Simulation summary

DFT-HSE06 gives RuMgLaSrO6 [P2_1] a theoretical direct gap E$_{g}$^dir of 2.59 eV and a theoretical electronic band gap E$_{g}$ with SOC included of 2.49 eV.
r2SCAN+rVV10 predicts that TlGe3SbTe5 [R3m] has a phononic thermal conductivity κ$_{ph}$ parallel to the crystallographic a axis at room temperature from the BTE at the r2SCAN level of 1.06 W m-1 K-1, a lattice thermal cond. κ$_{latt}$ ∥ b (T = 300 K, r2SCAN, Boltzmann eq.) of 1.06 W m-1 K-1, a c-axis lattice thermal conductivity at room temperature from the Boltzmann transport equation with r2SCAN of 0.53 W m-1 K-1, a phonon MFP at 50% of cumulative κ$_{L}$ at room temperature from the Boltzmann transport equation with r2SCAN of 4.2 nm, a direction-averaged phonon thermal conductivity of the isotopically pure crystal at room temperature from the Boltzmann transport equation with r2SCAN of 0.88 W m-1 K-1 and a 4-phonon to total scattering rate ratio for heat-carrying modes (phonon BTE, r2SCAN, 300 K) of 14.8 %.
Eliashberg theory (on r2SCAN's linear response, with PBEsol's spin-orbit correction) predicts that AlHf$_{3}$N [Cmcm] has an electronic heat capacity coefficient calculated with r2SCAN, after any correction for spin-orbit interaction of 7.91 mJ/(mol K²), an anisotropic Eliashberg T$_{c}$ (r2SCAN, with any spin-orbit correction) of 0.3 K, an electron-phonon coupling constant of 0.39, a superconducting transition temperature from isotropic Eliashberg theory of 0.3 K, a London magnetic penetration depth of the defect-free crystal (r2SCAN plus any SOC correction) of 61 nm and a ξ$_{clean}$ (r²SCAN, incl. spin-orbit coupling correction, if any) of 1537 nm.
Boltzmann equation in r2SCAN+U gives TiMnSm$_{2}$O$_{6}$ [P2$_{1}$/c] (remark: without scattering by spins) a r2SCAN+U Boltzmann-transport phonon thermal conductivity anisotropy factor (highest/lowest direction) at room temperature of 1.06, a r2SCAN+U BTE phonon thermal conductivity κ$_{ph}$ in the direction of poorest heat conduction at room temperature of 3.71 W m-1 K-1, a r2SCAN+U BTE lattice thermal conductivity κ$_{lat}$ at room temperature, averaged over x, y and z of 3.80 W m-1 K-1 and an average lattice thermal conductivity at room temperature for a grain size of 50 nm (r2SCAN+U) of 2.2 W m-1 K-1.